Computed values

Task: estimate the PBEsol result for the (100) surface of SrNbO3 in I4/mcm (5.7 Å film).
Answer: electron work function 2.92 eV